First-principles data

thermal atomic layer deposition of Rh on Rh(111) from RhF₆ and H₂, with RhF₆ dosed first, doses: 10 Pa for 2 s then 100 Pa for 10 s, with 5 s purges by a mean-field microkinetic model on rev-vdW-DF2 (worse than guessing on published processes) (remark: this model missed its lab check; saturation is unsure, as dense layers rebuild the surface; by-products leave only because the model's crowding weakens their binding; self-limited growth; the outcome rests on a by-product's vapour pressure, which is very unsure) -> net Rh GPC at 100 °C 4.2 atoms/nm²